spinel CdEr₂S₄ / r2SCAN meta-GGA / enthalpy of formation: -2.0 eV atom⁻¹
rhombohedral Ta₂TiSc₂N₅ (R3̄m) / r2SCAN meta-GGA / enthalpy of formation: -1.8 eV atom⁻¹